Simulation summary

- non-crystalline In-Ga oxide of metal composition In:Ga = 3:1, In atom (bonded to 7 O; 3.88 Å from the defect) at interstitial H (charge -1; as H on metal; nearest metals Ga at 1.6 Å, Ga at 2.9 Å, In at 2.9 Å, In at 3.0 Å and Ga at 3.2 Å): DFT-r2SCAN (remark: such values missed their lab check, which had only other elements; a learned potential made the glass; usually not the lowest form at this charge) quadrupole coupling C_Q of ¹¹⁵In 196 MHz, field-gradient asymmetry η 0.20
- amorphous form of AlF$_3$, ligand transfer F* + B(CH3)3 → CH3* + BF(CH3)2, which hands CH3 to a top Al atom (originally bonded to 5 F), 1.39 nm² cell: RPBE//r²SCAN+rVV10 (remark: not checked against measurements; one site of one small amorphous model) adsorption energy before reaction (negative if bound) 0.27 eV, reaction energy (from the separated reactants to the separated products) 0.24 eV, reaction energy (from the separated reactants to the adsorbed products, before desorption) 0.39 eV, desorption energy of the gaseous product -0.16 eV
- amorphous SiO2 with 1.4 free OH per nm², etch step (*O)SiF3 + HF(g) → *OH + SiF4(g) (HF breaking the last Si-O back bond, with a neighbouring group of the surface as the proton's relay; once the site has reacted with 2 HF), at the Si that starts bonded to F at 1.56, F at 1.57, F at 1.58 and O at 1.59 Å, whose 1.59 Å bond breaks, 1.45 nm² cell: HSE06-D3(BJ)//r²SCAN+rVV10 with a ωB97M-V cluster correction (remark: r2SCAN+rVV10 missed its lab check on barriers; a higher saddle may lie on the way; one patch of a glass that a learned potential made; one site of one small amorphous model; the saddle covers only a later part of the step; the surface is metastable, as it has a lower form) activation barrier (from the adsorbed state) 1.85 eV, transition-state energy (relative to the separated reactants) 1.45 eV
- reaction Hf(CH3O)(MeCp)2(CH3)* → Hf(MeCp)2(CH3)* + CH3O* on Hf/N-terminated HfN(100): harmonic transition-state theory on rev-vdW-DF2 (remark: this method missed its lab check on barriers) log10 of the forward rate constant in s⁻¹ (200 °C) 1.3, log10 of the forward rate constant in s⁻¹ (300 °C) 3.1, log10 of the forward rate constant in s⁻¹ (400 °C) 4.4, log10 of the backward rate constant in s⁻¹ (300 °C, per site at unit coverages) 4.8, log10 of the reaction probability per collision from the gas (300 °C) 0.0
- Cu-site Ag at the symmetric tilt grain boundary with (112) boundary plane and [1-10] tilt axis in θ-CuAl$_2$, substituting on the most compressed Cu site, one solute atom per 0.83 nm²: DFT-r2SCAN (remark: not checked against measurements) segregation energy from a substitutional site in bulk CuAl2 (negative if bound) -0.14 eV
- reaction Ni(CH3CH(CH2)CH3)Cl* + H* → NiCl* + CH3CH(CH3)CH3* on Al-terminated Ni2Al3(10-11): harmonic transition-state theory on rev-vdW-DF2 (remark: this method missed its lab check on barriers; the path may rise further; only an estimate, as no saddle converged) log10 of the forward rate constant in s⁻¹ (200 °C, per site at unit coverages) 1.9, log10 of the forward rate constant in s⁻¹ (300 °C, per site at unit coverages) 3.8, log10 of the forward rate constant in s⁻¹ (400 °C, per site at unit coverages) 5.2, log10 of the backward rate constant in s⁻¹ (300 °C, per site at unit coverages) 4.6
- diamond cubic Si (Fd-3m), Bi on Si's site next to interstitial C, net spin 0 μB at charge +1 and 1 μB at charge 0, in a metastable form at charge 0: DFT-r2SCAN (remark: such energies were too low in their lab check) vertical emission energy if radiative (electron capture at charge +1) 0.31 eV, vertical photoionization energy (electron release from charge 0) 0.53 eV, vertical emission energy if radiative (hole capture at charge 0) 0.24 eV, vertical photoionization energy (hole release from charge +1) 0.46 eV
- Si(001)-(2×1):H, reaction CH3(g) + H* → CH4(g) (abstraction by a radical) at a surface Ge atom next to Ge, 2.36 nm² cell: transition-state theory on RPBE//r²SCAN+rVV10 (remark: r2SCAN+rVV10 missed its lab check on barriers) log10 of the rate of crossing the barrier in s⁻¹ (from the gas at 1 Torr, per free site, 400 °C) 3.7, log10 of the rate of crossing the barrier in s⁻¹ (from the gas at 1 Torr, per free site, 600 °C) 4.0, log10 of the rate of crossing the barrier in s⁻¹ (from the gas at 1 Torr, per free site, 800 °C) 4.2, log10 of the rate of crossing the barrier in s⁻¹ (from the gas at 1 Torr, per free site, 1000 °C) 4.4
- H at an O vacancy site in amorphous In W oxide with In and W in the atomic ratio 5:1, mean over 3 sites with 2 In around the site: DFT-HSE06 (remark: a learned potential made the glass; not checked against measurements; in r2SCAN it would probably ionise first at some sites) lowest single-hop barrier (charge +1, from H on metal to a hydroxyl) 0.97 eV
- bare (110)-oriented surface of rutile-structured SnO$_2$, C atom (in C2H3O2; bonded to 2 O and C) of reacted acetic acid (split into C2H3O2 (on Sn) and H (on O)), coverage 0.78 per nm²: r²SCAN on r²SCAN+rVV10 geometries (remark: other products may be lower) Bader charge of C (ground state) 1.61 e
- hydroxylated α-Al$_2$O$_3$(0001) (15.3 bridging OH/nm²), C atom (in a molecule with no bond to the surface; bonded to 2 H, C and P) of intact adsorbed BuPO3H2, coverage 0.73 per nm²: r²SCAN ΔSCF on r²SCAN+rVV10 geometries (remark: its lab check passed, but had no case like this) core-level C 1s binding energy (from the vacuum level of the adsorbate-free surface, calibrated to one measured line) 289.55 eV
- the aqueous cleavage of the In-O bond of In(OH)2(H2O)-OSi(OH)3 (a cluster model of a silicate of In) by H2O2 (keeping its O-O bond), 3 further explicit waters, etchant at 1 mol/L, a path on which the metal first binds the new group: ωB97M-V/C-PCM//B3LYP-D4 (remark: this method missed its lab check; includes the metal's uptake of water; the metal may hold too few waters; forms with a further bridge, which can be much lower, were left out) Gibbs energy of the reactant complex relative to the separated reactants (25 °C) -43.6 kJ/mol, Gibbs energy of the first transition state relative to the separated reactants (In-O forms, 25 °C) -22.0 kJ/mol, Gibbs energy of the first intermediate relative to the separated reactants (with the bond whole and a new group other than water on the metal, 25 °C) -28.9 kJ/mol, Gibbs energy of the second transition state relative to the separated reactants (2 H transfers, 25 °C) -18.6 kJ/mol, Gibbs energy of the second intermediate relative to the separated reactants (with the bond whole and a new group other than water on the metal, 25 °C) -31.6 kJ/mol, Gibbs energy of the third transition state relative to the separated reactants (2 H transfers, 25 °C) -6.9 kJ/mol
- Bi_2 cluster on the hydroxylated (-111) surface of monoclinic HfO$_2$ with 2.3 nm⁻² terminal OH and 2.3 nm⁻² bridging OH, unreacted with the surface: HSE06+D3(BJ)//r²SCAN+rVV10 (remark: the same calculation in r2SCAN+rVV10 missed its lab check) energy of the heaped or upright form less the flat-lying form 0.65 eV
- unmodified iridium (111), ordered monolayer of the phosphonic acid C6H7O3P (R-PO(OH)2 → RPO3* + H2, R = phenyl), 4.49 molecules per nm², 2 per cell: r²SCAN+rVV10 on rev-vdW-DF2 geometries (remark: not checked against measurements) work function of the uncoated surface 5.64 eV
- Nb (Im-3m, #229), free-standing (111) slab, 1.82 nm thick,, 19 atomic layers, 300 K, current along [10-1], by projection on atomic spheres: DFT-r2SCAN (remark: magnetic here, unlike the bulk, perhaps spuriously; functionals differ widely on its moments) share of the ballistic conductance (layer 7 from the top) 6.3 %, share of the ballistic conductance (layer 8 from the top) 6.3 %, share of the ballistic conductance (layer 9 from the top) 6.7 %, share of the ballistic conductance (layer 10 from the top) 6.6 %
- SiCl$_3$ adsorbed on Ni-terminated δ-Ni$_2$Si(100) (axes b < a < c) precovered with 2.9 PF$_3$ per nm², 1.05 nm² cell: rev-vdW-DF2 shortest bond from adsorbate Cl to surface Ni 2.31 Å, shortest bond from adsorbate Si to surface Ni 2.18 Å, longest Cl-Si bond length within the adsorbate 2.19 Å
- amorphous Ga-Zn oxide (Ga:Zn = 1:5), Zn atom (bonded to 4 O; to 5 O without the defect; 2.54 Å from the defect) at an O vacancy (charge +2; the missing O was bonded to 4 Zn; nearest metals Zn at 2.1 Å, Zn at 2.4 Å, Zn at 2.5 Å, Zn at 2.5 Å and Zn at 3.0 Å): HSE06 on r²SCAN geometries (remark: such values missed their lab check; a learned potential made the glass) quadrupole coupling C_Q of ⁶⁷Zn -8.0 MHz
- H at an O vacancy site in amorphous Sn Zn oxide with Sn and Zn in the atomic ratio 1:1, charge 0, with H bonded to Sn at 1.82 Å, Zn at 2.11 Å, and 2.77 Å from the nearest O: DFT-r2SCAN (remark: a learned potential made the glass) Bader charge of H -0.44 e
- Ge(100)-(2×1), with one OH and one H on each dimer, and every OH on the same side of the row, surface Ge atom (bonded to 3 Ge, and to N of the adsorbate; 1.6 Å below the adsorbate-free surface's top heavy atom) beside reacted Hf(NMe2)4 (turned into C8H26HfN4O (with H2O from the slab, on Ge and O)), coverage 0.78 per nm²: r²SCAN+rVV10 (remark: other products may be lower) shortest bond length Ge-Ge 2.44 Å, longest bond length Ge-Ge 2.52 Å, bond length Ge-N (to the adsorbate) 1.95 Å
- Ru(0001) (clean), band of the skeletal bend at C bonded to O, two Ru and W (mixed with the skeletal bend at Ru bonded to C, O and 9 Ru; the 3rd highest in wavenumber of 3 such; one mode per cell) at the reacting site before the step W(CO)5* → W(CO)4* + CO* (earlier: W(CO)6 dissociates at its bond to CO), 1.0 nm² cell: rev-vdW-DF2 (remark: not checked against measurements) infrared intensity (per cell, field normal to the surface) 0.9 km/mol
- amorphous phase of In-Ga-Zn-O with 2:1:2 cation stoichiometry, In atom (bonded to 5 O at 2.11 to 2.26 Å), defect-free, quenched sample 5: HSE06 on r²SCAN geometries (remark: such values missed their lab check, which had only other elements; a learned potential made the glass) quadrupole coupling C_Q of ¹¹⁵In 261 MHz
- rhombohedral AlLaO$_3$ (R-3c, #167), Ru in an interstitial position: DD-RSH-CAM (remark: a lower state may be missing; a further charge may be stable; this method missed its lab check) lowest stable charge 0.00 e
- amorphous phase of In-Ga-Zn-O with 1:1:2 cation stoichiometry, O atom (bonded to 2 Ga and 1 Zn at 1.87 to 1.94 Å), defect-free, quenched sample 7: HSE06 on r²SCAN geometries (remark: such values missed their lab check; a learned potential made the glass) quadrupole coupling C_Q of ¹⁷O 5.15 MHz
- F segregant at the N-terminated Ir(111)/WC-type TaN(0001) coincidence interface, one solute atom per 1.02 nm², matched at 16:13 surface cells, rotated by 13.9°, TaN strained by 2.7% and 2.7%: RPBE (remark: not checked against measurements; an idealized interface, with no sites tried inside the TaN) segregation energy from a substitutional site in bulk Ir (negative if bound) (most stable site) -3.43 eV